Calculated properties

triclinic Sm3Sc(HO2)(SeO4)4(OH)3·4H2O [P1]; derived from HSE06, and from the study of self-trapping (r2SCAN+rVV10, with the carrier's self-interaction removed), with any spin-orbit correction (remark: 4f levels left out); theoretical band gap, with any spin-orbit shift, less the depth of the self-trapped hole's level 1.57 eV
Zr2Mn2FeAl [Cmcm], (110) surface; DFT (r2SCAN); work function 3.8 eV
cubic ZrSc3N [Pm-3m]; DFT (r2SCAN); formation energy -0.7 eV per atom
rhombohedral copper(I) hexafluorophosphate [R-3]; r2SCAN+rVV10; hole self-trapping energy 1.24 eV; depth of the self-trapped hole's level 2.43 eV